{"compound": "B/Ni(111) adlayer system with atomic B", "system": "supercell area of 0.85 nm²", "method": "rev-vdW-DF2", "remark": "the surface itself rearranges; lies above a mixture of thinner and denser layers in rev-vdW-DF2; may be far too high, as forms that rebuild the surface were set aside", "work function of the adsorbate-covered surface at 9.4 per nm² [eV]": 5.11, "mean Bader partial charge summed over each adsorbate, at 9.4 adsorbates per square nanometer [e]": -0.06}
{"compound": "CoAl(110) slab with Al/Co termination and a NH adsorbate layer", "system": "supercell area of 0.91 nm²", "method": "rev-vdW-DF2", "work function of the adsorbate-covered surface at 1.1 per nm² [eV]": 4.75, "mean Bader partial charge summed over each adsorbate, at 1.1 adsorbates per square nanometer [e]": -1.06, "work function of the adsorbate-covered surface at 4.4 per nm² [eV]": 4.04, "mean Bader partial charge summed over each adsorbate, at 4.4 adsorbates per square nanometer [e]": -1.07, "work function of the adsorbate-covered surface at 6.6 per nm² [eV]": 3.53, "mean Bader partial charge summed over each adsorbate, at 6.6 adsorbates per square nanometer [e]": -1.16}
{"compound": "W", "space_group": "Im-3m", "system": "free-standing 0.67 nm thick (110) film, 3 atomic layers, with 7 N atoms/nm² adsorbed in an ordered layer on the top face", "method": "DFT (r2SCAN)", "remark": "this method missed its lab check on elements' work functions", "average work function of the top and bottom surfaces [eV]": 5.31}
{"compound": "pseudomorphic Os on Pd(111)", "system": "1 monolayer", "method": "r2SCAN+rVV10", "remark": "the program warned about an electronic state; the slab's magnetism may be an artefact", "surface work function [eV]": 5.73, "minimum first-layer–substrate Pd distance [Å]": 2.66, "net atomic charge from Bader analysis, per first-layer atom [e]": 0.03, "surface-layer spin moment per atom, magnitude, from Hirshfeld analysis [μB]": 0.03, "d-band center (εd) of the topmost layer relative to EF [eV]": -1.58}
{"compound": "atomic Cl adlayer on Al-terminated Al3Ta(110)", "system": "supercell area of 1.4 nm²", "method": "rev-vdW-DF2", "remark": "lies above a mixture of thinner and denser layers in rev-vdW-DF2", "work function of the adsorbate-covered surface at 5.7 per nm² [eV]": 5.58, "mean Bader partial charge summed over each adsorbate, at 5.7 adsorbates per square nanometer [e]": -0.83}
{"compound": "an adlayer of hfac on Ir(111)", "system": "1.61 nm² cell, hfac: hexafluoroacetylacetonate", "method": "rev-vdW-DF2", "work function of the adsorbate-covered surface at 0.6 per nm² [eV]": 5.95, "mean Bader partial charge summed over each adsorbate, at 0.6 adsorbates per square nanometer [e]": -1.07, "work function of the adsorbate-covered surface at 1.9 per nm² [eV]": 6.14, "mean Bader partial charge summed over each adsorbate, at 1.9 adsorbates per square nanometer [e]": -0.80, "work function of the adsorbate-covered surface at 2.5 per nm² [eV]": 6.15, "mean Bader partial charge summed over each adsorbate, at 2.5 adsorbates per square nanometer [e]": -0.78}
{"compound": "NiSi", "space_group": "Pnma", "system": "free-standing 0.47 nm diameter [001] nanowire, 8 atoms per repeat, as Ni4Si4", "method": "RPBE on rescaled r2SCAN geometries", "remark": "this method missed its lab check on elements' work functions", "Φ [eV]": 4.52}
{"compound": "an adlayer of SiCl on Mo(110)", "system": "1.12 nm² cell", "method": "rev-vdW-DF2", "work function of the adsorbate-covered surface at 8.9 per nm² [eV]": 5.19, "mean Bader partial charge summed over each adsorbate, at 8.9 adsorbates per square nanometer [e]": -0.15, "work function of the adsorbate-covered surface at 10.7 per nm² [eV]": 5.02, "mean Bader partial charge summed over each adsorbate, at 10.7 adsorbates per square nanometer [e]": -0.11}
{"compound": "atomic I adlayer on Si/Ti-terminated Ti5Si3(0001)", "system": "supercell area of 1.44 nm²", "method": "rev-vdW-DF2", "remark": "the program warned about an electronic state", "work function of the adsorbate-covered surface at 0.7 per nm² [eV]": 4.49, "mean Bader partial charge summed over each adsorbate, at 0.7 adsorbates per square nanometer [e]": -0.59, "work function of the adsorbate-covered surface at 1.4 per nm² [eV]": 4.46, "mean Bader partial charge summed over each adsorbate, at 1.4 adsorbates per square nanometer [e]": -0.59, "work function of the adsorbate-covered surface at 3.5 per nm² [eV]": 4.93, "mean Bader partial charge summed over each adsorbate, at 3.5 adsorbates per square nanometer [e]": -0.50}
{"compound": "an adlayer of Cp on Al/Sc-terminated Al3Sc(111)", "system": "2.03 nm² cell", "method": "rev-vdW-DF2", "work function of the adsorbate-covered surface at 0.5 per nm² [eV]": 4.24, "mean Bader partial charge summed over each adsorbate, at 0.5 adsorbates per square nanometer [e]": -0.59, "work function of the adsorbate-covered surface at 1.0 per nm² [eV]": 4.09, "mean Bader partial charge summed over each adsorbate, at 1.0 adsorbates per square nanometer [e]": -0.60, "work function of the adsorbate-covered surface at 1.5 per nm² [eV]": 4.01, "mean Bader partial charge summed over each adsorbate, at 1.5 adsorbates per square nanometer [e]": -0.61}
{"compound": "rhodium aluminide", "space_group": "Pm-3m, No. 221", "system": "self-supporting film (orientation (110), thickness 1.89 nm), 9 monolayers", "method": "RPBE on rescaled r2SCAN geometries", "remark": "this method missed its lab check on elements' work functions", "Φ [eV]": 4.74}
{"compound": "single-atom Ga on a suspended graphene sheet with a 4O-substituted divacancy rim", "system": "landing site, 70 atoms in the sheet supercell", "method": "r2SCAN+rVV10", "WF, atom side [eV]": 3.50}
{"compound": "CoSi", "space_group": "P213", "system": "free-standing 0.66 nm thick (100) film, 12 atomic layers, both faces Co/Si-terminated and cut 0.87 Å above the next Co/Si layer, with 5.2 F atoms/nm² adsorbed in an ordered layer on the top face", "method": "DFT (r2SCAN)", "remark": "this method missed its lab check on elements' work functions; magnetic here, unlike the bulk, perhaps spuriously", "average work function of the top and bottom surfaces [eV]": 5.33}
{"compound": "elemental tantalum", "space_group": "Im-3m, No. 229", "system": "freestanding NW (wire axis ∥ [100], D = 0.65 nm), 6 atoms per unit cell", "method": "DFT (r2SCAN)", "remark": "this method missed its lab check on elements' work functions", "Φ [eV]": 3.71}
{"compound": "pseudomorphic Re overlayer on Pd(110)", "system": "overlayer coverage Θ = 1 monolayer", "method": "r2SCAN+rVV10", "remark": "the program warned about an electronic state; the slab's magnetism may be an artefact", "surface work function [eV]": 4.70, "minimum first-layer–substrate Pd distance [Å]": 2.53, "net atomic charge from Bader analysis, per first-layer atom [e]": 0.37, "surface-layer spin moment per atom, magnitude, from Hirshfeld analysis [μB]": 0.76, "d-band center (εd) of the topmost layer relative to EF [eV]": -1.01}
{"compound": "pseudomorphic Mo overlayer on Ir(110)", "system": "2-monolayer film", "method": "r2SCAN+rVV10", "surface work function [eV]": 3.87, "minimum first-layer–substrate Ir distance [Å]": 2.66, "net atomic charge from Bader analysis, per first-layer atom [e]": 0.55, "surface-layer spin moment per atom, magnitude, from Hirshfeld analysis [μB]": 0.00, "d-band center (εd) of the topmost layer relative to EF [eV]": -0.05}
{"compound": "initially unpassivated aluminum (100) surface with fluorine adsorbed to an areal density of 9.4 atoms/nm²", "system": "1.27 nm² supercell", "method": "r2SCAN+rVV10", "remark": "a rebuilt layer, which a real surface needn't reach; this method missed its lab check on level shifts", "electron work function [eV]": 5.61, "Φ(modified) − Φ(unmodified) [eV]": 1.19}
{"compound": "CN adlayer on the Si-terminated MoSi2(112) surface (tetragonal phase)", "system": "supercell area of 1.24 nm²", "method": "rev-vdW-DF2", "remark": "the surface itself rearranges; may be far too high, as forms that rebuild the surface were set aside", "work function of the adsorbate-covered surface at 11.3 per nm² [eV]": 7.58, "mean Bader partial charge summed over each adsorbate, at 11.3 adsorbates per square nanometer [e]": -1.51}
{"compound": "one Al atom on free-standing graphene with a single C vacancy", "system": "where it lands, in a periodic sheet of 71 atoms", "method": "r2SCAN+rVV10", "WF, atom side [eV]": 4.53}
{"compound": "one Sr atom on free-standing graphene with a Stone-Wales defect", "system": "where it lands, in a periodic sheet of 72 atoms", "method": "r2SCAN+rVV10", "WF, atom side [eV]": 3.02}
{"compound": "pseudomorphic Ir overlayer on Ti(0001)", "system": "2-monolayer film", "method": "r2SCAN+rVV10", "remark": "the slab's magnetism may be an artefact", "surface work function [eV]": 5.57, "minimum first-layer–substrate Ti distance [Å]": 2.64, "surface-layer spin moment per atom, magnitude, from Hirshfeld analysis [μB]": 0.50, "d-band center (εd) of the topmost layer relative to EF [eV]": -1.88}
{"compound": "pseudomorphic Zn overlayer on Au(111)", "system": "overlayer coverage Θ = 1 monolayer", "method": "r2SCAN+rVV10", "surface work function [eV]": 4.71, "minimum first-layer–substrate Au distance [Å]": 2.76, "net atomic charge from Bader analysis, per first-layer atom [e]": 0.21, "surface-layer spin moment per atom, magnitude, from Hirshfeld analysis [μB]": 0.00}
{"compound": "free-standing graphene with a six-atom hole (one ring) whose 6 rim atoms each carry one H", "system": "72-atom supercell of the sheet", "method": "r2SCAN+rVV10", "work function [eV]": 4.26}
{"compound": "vanadium disilicide", "space_group": "P6222, No. 180", "system": "self-supporting film (orientation (10-10), thickness 0.35 nm), 5 atomic planes thick, silicon outermost on each side, initially 0.64 Å from the silicon plane beneath", "method": "PBEsol on rescaled r2SCAN geometries", "remark": "this method missed its lab check on elements' work functions", "Φ [eV]": 4.52}